Calculated properties

DFT-PBEsol run on CsZn₄N₂As (space group P4/mmm, no. 123) finished: bulk elastic modulus = 58 GPa
DFT (LDA) run on Mn6CN2 (space group P-31m) (remark: doubtful: it relaxed to a cell whose proportions differ from the given one's by over 8%) finished: bulk elastic modulus = 360 GPa
SevenNet-0 (machine-learned potential) run on AlNi₇ (space group P2/m, no. 10) finished: bulk elastic modulus = 211 GPa
GAM run on HfIr (space group P4/mmm, no. 123) finished: bulk elastic modulus = 196 GPa
PET-MAD-S 1.6 (machine-learned potential) run on Ru₄AgGa₅ (space group P4/mmm, no. 123) finished: bulk elastic modulus = 154 GPa
PET-OMat-S (machine-learned potential) run on Zr2NbMn2 (space group Immm) finished: bulk elastic modulus = 135 GPa
SevenNet-0 (machine-learned potential) run on CaYB₂Se₆ (space group R3̄, no. 148) finished: bulk elastic modulus = 36 GPa
DFT-PBEsol run on K₂NaSbO₄ (space group I4̄, no. 82) finished: bulk elastic modulus = 30 GPa